Computed values

PBEsol predicts that In2AlGaSe4 (P1) (+1.6% biaxial strain in the (010) plane) has a directionally averaged hole effective mass (harmonic mean) of 0.316 m_e, a strain energy per atom of 1.817 meV atom⁻¹ and an average of the two in-plane principal stresses (tension taken as positive) of 0.733 GPa.